Calculated properties

## alpha-SnO, -3% strain along [110], no Poisson relaxation
r²SCAN+D3(BJ) results
lowest optical phonon at the zone centre (negative if imaginary): 116.9 cm⁻¹

## trigonal ordered Sc<sub>0.5</sub>Al<sub>0.5</sub>N [P-3m1]
DFT (LDA) results
remark: doubtful: it includes the strain energy of another functional's geometry
formation energy: -1.92 eV per atom